With r²SCAN+rVV10, we obtain for Fd-3m Si(100) on Fm-3m BaO(100) an interfacial work of separation of 2.22 J m⁻², a shortest nearest-neighbor distance across the interface of 1.75 Å and a potential step due to the interface dipole of 4.06 eV.
With r²SCAN+rVV10 with HSE06 band edges, we obtain for a Rh (111) coating on SrO (001) (rock salt structure) an Ec − EF at the interface of 2.46 eV.
Calculations on a Fm-3m NiSi2 (111) contact on Pbcn AlTaO4 (010) with r²SCAN+rVV10 with HSE06 band edges (remark: this method failed a lab check: a barrier's change between two metals on one substrate) yield an Ec − EF at the interface of 0.305 eV and an EF − Ev at the interface of 4.68 eV.
With r²SCAN+rVV10 with HSE06 band edges, we obtain for 1L ZrNCl on a 1T-TaS2 electrode (remark: this method failed a lab check: a barrier's change between two contacts, against spectra) an Ec − EF at the interface of 0.667 eV and an EF − Ev at the interface of 2.21 eV.
With r²SCAN+rVV10 with HSE06 band edges, we obtain for a Fm-3m YH2 (110) contact on P42/mnm TiO2 (110) (remark: this method failed a lab check: a barrier's change between two metals on one substrate) an Ec − EF at the interface of 0.358 eV and an EF − Ev at the interface of 3.02 eV.
With r²SCAN+rVV10, we obtain for I4/mmm Th2N2Te (103) covered by P63/mmc Ti2AlC (0001) a shortest nearest-neighbor distance across the interface of 2.10 Å and a potential step due to the interface dipole of 2.20 eV.
Calculations on Pbcn CaNb2O6(010) on I4/mmm SrO2(001) with r²SCAN+rVV10 yield an interfacial work of separation of 0.888 J m⁻², a shortest nearest-neighbor distance across the interface of 2.18 Å and a potential step due to the interface dipole of 1.11 eV.
Calculations on Fm-3m Ag(111) on P63/mmc Li3P(10-10), fit 4 with r²SCAN+rVV10 with HSE06 band edges (remark: this method failed a lab check: a barrier's change between two metals on one substrate) yield an Ec − EF at the interface of 0.183 eV and an EF − Ev at the interface of 1.10 eV.
Calculations on F-43m BeTe (110) covered by P63cm YInO3 (11-20) with r²SCAN+rVV10 yield an interfacial work of separation of 1.07 J m⁻², a shortest nearest-neighbor distance across the interface of 1.51 Å and a potential step due to the interface dipole of -1.14 eV.
With r²SCAN+rVV10 with HSE06 band edges, we obtain for C2/m As2Te3 (100) deposited on P63/mmc MoSe2 (0001) a valence band step from MoSe2 to As2Te3 of 0.485 eV and a conduction band step from MoSe2 to As2Te3 of -0.252 eV.
With r²SCAN with HSE06 band edges, we obtain for the Bi3Nb–a-Al2O3 interface (remark: a learned potential made the glass; doubtful) an EF − Ev at the interface of 4.16 eV.
Calculations on a bilayer with WSTe on top of Mo0.5W0.5S2 with r²SCAN+rVV10 with HSE06 band edges (remark: this method failed a lab check: barrier for holes) yield a valence band step from WSTe to Mo0.5W0.5S2 of -1.39 eV.
Calculations on Pn-3m SiC2N4 (100) covered by Ccce AuSn4 (010) with r²SCAN+rVV10 yield a shortest nearest-neighbor distance across the interface of 2.13 Å.
With a dielectric-dependent hybrid + SOC, we obtain for β-Al1.5In0.5O3/β-AlIn0.25Ga0.75O3 on β-AlIn0.25Ga0.75O3(001) a conduction band step from β-Al1.5In0.5O3 to β-AlIn0.25Ga0.75O3 of -0.236 eV, a theoretical energy gap of β-Al1.5In0.5O3 of 6.13 eV and a theoretical energy gap of β-AlIn0.25Ga0.75O3 of 5.75 eV.
With r²SCAN+rVV10, we obtain for P-3m1 Mg3Sb2 (0001) covered by P-4m2 InGaP2 (100) [zincblende (110)] an interfacial work of separation of 1.05 J m⁻², a shortest nearest-neighbor distance across the interface of 2.48 Å and a potential step due to the interface dipole of 1.35 eV.
With r²SCAN+rVV10, we obtain for Fm-3m Co(100) on Fm-3m Fe3Si(100) an interfacial work of separation of 4.55 J m⁻², a shortest nearest-neighbor distance across the interface of 2.29 Å and a contact potential across the interface of 0.208 eV.
With r²SCAN+rVV10, we obtain for I4/mmm Ba2ZrO4(001) on Pnma Sb2Se3(101) an interfacial work of separation of 0.271 J m⁻², a shortest nearest-neighbor distance across the interface of 2.98 Å and a potential step due to the interface dipole of -0.892 eV.
With r²SCAN+rVV10, we obtain for I-42m V3S (110) covered by Fm-3m HfC (100) an interfacial work of separation of 3.89 J m⁻², a shortest nearest-neighbor distance across the interface of 2.04 Å and a contact potential across the interface of 0.590 eV.
Calculations on Immm Sr2PdO3 (001) covered by Pnma MoO3 (100) with r²SCAN+rVV10 yield an interfacial work of separation of 0.778 J m⁻², a shortest nearest-neighbor distance across the interface of 2.58 Å and a potential step due to the interface dipole of 3.29 eV.
With r²SCAN+rVV10, we obtain for P4/nmm Bi2OS2 (001) covered by P4/nmm BiOI (001) an interfacial work of separation of 0.320 J m⁻², a shortest nearest-neighbor distance across the interface of 3.70 Å and a potential step due to the interface dipole of -0.239 eV.
With r²SCAN+rVV10, we obtain for F-43m CdTe (110) covered by Pnma ZrGe (110) a shortest nearest-neighbor distance across the interface of 2.70 Å and a potential step due to the interface dipole of -0.561 eV.
With r²SCAN+rVV10, we obtain for Pnma NdRhO3 (100) covered by I4/mmm BaO2 (001) an interfacial work of separation of 1.07 J m⁻², a shortest nearest-neighbor distance across the interface of 2.07 Å and a potential step due to the interface dipole of -0.919 eV.
With r²SCAN+rVV10, we obtain for Pnma GeS (100) covered by R-3c FeBO3 (10-14) an interfacial work of separation of 0.422 J m⁻², a shortest nearest-neighbor distance across the interface of 2.69 Å and a potential step due to the interface dipole of 0.857 eV.
With r²SCAN+rVV10, we obtain for Fd-3m ZnGa2O4 (111) covered by P-3m1 PtS2 (0001) an interfacial work of separation of 0.818 J m⁻², a shortest nearest-neighbor distance across the interface of 2.23 Å and a potential step due to the interface dipole of -0.289 eV.
With DFT-r2SCAN, we obtain for Sc4In2O (space group #139) a bulk modulus B0 of 83 GPa.
With r²SCAN+rVV10 with HSE06 band edges, we obtain for a P63/mmc Hf2S (0001) contact on Pnnm OsP2 (010) (remark: this method failed a lab check: a barrier's change between two metals on one substrate) an Ec − EF at the interface of 0.114 eV and an EF − Ev at the interface of 1.26 eV.
Calculations on R32 Ni3S2 (01-12) covered by Fm-3m PtIn2 (110), lattice match 4 with r²SCAN+rVV10 yield a shortest nearest-neighbor distance across the interface of 2.37 Å and a contact potential across the interface of -0.189 eV.
Calculations on AgCuInGaTe4 (space group #82) with DFT-r2SCAN yield a formation enthalpy of -0.4 eV per atom.
With r²SCAN+rVV10, we obtain for I4/mmm RbAgO (110) covered by Fm-3m Cu (111) a shortest nearest-neighbor distance across the interface of 2.16 Å and a potential step due to the interface dipole of 3.12 eV.
With r²SCAN with HSE06 band edges, we obtain for the Si (111)/α-FeSi2 interface an Ec − EF at the interface of 0.685 eV and an EF − Ev at the interface of 0.434 eV. Experimentally, FeSi2 on Si has a Schottky barrier for electrons of 0.67 eV (n-type Si).
Calculations on F-43m AlP(110) on Pm-3m CsBr(110) with r²SCAN+rVV10 yield an interfacial work of separation of 0.333 J m⁻², a shortest nearest-neighbor distance across the interface of 2.43 Å and a potential step due to the interface dipole of 1.73 eV.
Calculations on Fm-3m Al(100) on P63/mcm Nb5N6(0001), fit 4 with r²SCAN+rVV10 yield an interfacial work of separation of 1.93 J m⁻², a shortest nearest-neighbor distance across the interface of 2.72 Å and a contact potential across the interface of 0.841 eV.